inward diffusion of O at the Si/Ti-terminated Ti5Si3(0001) surface, 2.1 O atoms/nm², from its most stable site on the surface to that up to 2.15 Å deep | RPBE on rescaled rev-vdW-DF2 geometries (remark: not checked against measurements) | ZPE-uncorrected overall barrier: 1.26 eV
zinc-blende silicon carbide, silicon-on-carbon antisite (SiC), net spin moment: 1 μB for charge +1, 0 μB for charge 0 | DFT (r2SCAN) | mass-weighted displacement ΔQ between charge states +1 and 0: 0.57 amu^½ Å | maximum atomic displacement between charge states +1 and 0: 0.04 Å
fluorine-terminated m-HfO₂(1̄11) with a F surface density of 18.3 nm⁻², ligand transfer F* + In(CH3)3 → CH3* + InF(CH3)2, which hands CH3 to a top Hf atom (originally bonded to 5 F and 3 O), 1.31 nm² supercell | r²SCAN+rVV10 (remark: not checked against measurements; the starting site has a lower form; the surface is metastable, as it has a lower form) | binding energy of the reactant on the surface before reaction (negative if bound): -0.64 eV | ΔE (separated reactants → separated products): 1.02 eV | reaction energy with products still adsorbed, relative to the separated reactants: -0.97 eV | desorption energy of the volatile product: 1.99 eV
OH-terminated amorphous InGaZnO₄ (6.9 OH nm⁻²), reaction OH* + EtSH → SEt* + H2O (surface group's replacement), cell area 1.16 nm² | rev-vdW-DF2//r²SCAN+rVV10 (remark: not checked against measurements; one patch of a glass that a learned potential made) | reactant E_ad (negative for exothermic adsorption): -0.68 eV | energy of the separated products relative to the separated reactants for the best site identified: -0.62 eV | relative energy of the adsorbed product state before desorption (separated reactants = 0): -0.84 eV
diniobium nitride (Nb₂N) (space group P3̄1m), indium atom occupying a niobium lattice site (InNb), rich limits from the elemental reference phases or the onset of spontaneous vacancy formation, neglecting secondary compound phases | PBEsol on r²SCAN geometries (remark: not checked against measurements) | In impurity formation energy in the Nb-rich limit, referenced to bulk In: 2.99 eV | In impurity formation energy in the N-rich limit, referenced to bulk In: 1.38 eV
substitutional P at the Al site of the Σ5 (210)[001] symmetric tilt grain boundary in CsCl-type RuAl, 1 solute atom per 1.19 nm² | DFT (r2SCAN) (remark: not checked against measurements; the host has moments that may be an artifact) | ΔW_sep per solute atom (Rice-Wang), solute at the most stable site of either fracture surface, negative for embrittlement: 0.24 eV | change in work of separation per area, solute in the most favourable surface site on either side of the fracture: 0.03 J m⁻² | energy to transfer the solute from a substitutional site in bulk RuAl to its most stable site on either fracture surface: -0.60 eV
the gas-phase oxidative addition Rh(Me-amd)(CO)2 + Cl2 → Rh(Me-amd)Cl2(CO)2, Me-amd: N,N'-dimethylacetamidinate | ωB97M-V//ωB97X-D3(BJ) (remark: this method missed its lab check on transition metals' reaction enthalpies; a species has a lower, rearranged form; the path may end in a higher isomer of the product) | enthalpy change of the reaction at 298 K: -213.0 kJ mol⁻¹ | ΔG of reaction at 100 °C and 1 bar: -153.4 kJ mol⁻¹ | ΔG of reaction at 200 °C and 1 bar: -137.3 kJ mol⁻¹ | ΔG of reaction at 300 °C and 1 bar: -121.4 kJ mol⁻¹ | ΔG of reaction at 400 °C and 1 bar: -105.5 kJ mol⁻¹
zinc oxide (ZnO), vacancy–magnesium complex (VO–MgZn), net spin moment: 1 μB for charge +1, 0 μB for charge 0 | DD-r²SCAN (remark: one charge is never the lowest (negative U); the pair isn't bound at some charges; such values missed their lab check) | E_rel (q = +1, from the q = 0 geometry): 1.20 eV | Huang–Rhys factor S for relaxation in charge state +1 from the geometry of charge state 0: 68 | ħΩ (charge +1, +1/0 configuration coordinate): 15 meV | E_rel (q = 0, from the q = +1 geometry): 1.17 eV | Huang–Rhys factor S for relaxation in charge state 0 from the geometry of charge state +1: 48 | ħΩ (charge 0, +1/0 configuration coordinate): 21 meV
reaction of adsorbed Al(CH₃)₂ with adsorbed RuCl₂(CO)₃ to form adsorbed Al(CH₃)₂Cl and RuCl(CO)₃ on Ru(0001) | harmonic transition-state theory on optB88-vdW//rev-vdW-DF2 (remark: the same calculation in rev-vdW-DF2 missed its lab check on barriers; a ligand is bound by another atom than usual; only an estimate, as no saddle converged) | log10 of the reverse rate coefficient in s⁻¹ per surface site at 300 °C, for unit coverages of the reacting species: 8.6
CH₃CH(CH₃)OH* dissociation into CH₃CH(CH₃)O* + H* on the Rh(111) surface at an acac coverage of 1.9 nm⁻², 1.57 nm² cell, acac: acetylacetonate | harmonic transition-state theory on rev-vdW-DF2 (remark: this method missed its lab check on clean surfaces' barriers; the barrier may be too high, as the path starts above the reactants' lowest state; may be too fast, as any rise to the separated fragments isn't counted) | log10 of the forward rate coefficient in s⁻¹ at 200 °C: 3.3 | log10 of the forward rate coefficient in s⁻¹ at 300 °C: 5.0 | log10 of the forward rate coefficient in s⁻¹ at 400 °C: 6.2
WSe2, recoiling Se atom, 2H polytype, bonded to 3 W, 150-atom cell at 0 K, at r2SCAN+rVV10's lattice, kicked along [-0.18 -0.82 1 0.12], 50° from pointing at a bonded neighbour, on a line that passes 0.8 Å from the W atom 4.1 Å ahead, one trajectory after a recoil of 51.4 eV | r²SCAN molecular dynamics | excess potential energy over the defect-free crystal at t = 61.3 fs: 20.40 eV | excess potential energy over the defect-free crystal at t = 91.77 fs: 30.03 eV | excess potential energy over the defect-free crystal at t = 139.07 fs: 36.96 eV | excess potential energy over the defect-free crystal at t = 205.62 fs: 34.75 eV | excess potential energy over the defect-free crystal at t = 311.57 fs: 33.93 eV | excess potential energy over the defect-free crystal at t = 463.52 fs: 28.41 eV
gaseous W(CO)4(CNMe), name: tetracarbonyl(methyl isocyanide)tungsten | binary-encounter-Bethe (BEB) theory on G0W0 levels//ωB97X-D3(BJ) (remark: not checked against measurements) | peak value of the total electron ionisation cross-section Q_ion: 26.2 Å² | electron energy at the ionization cross section maximum: 80 eV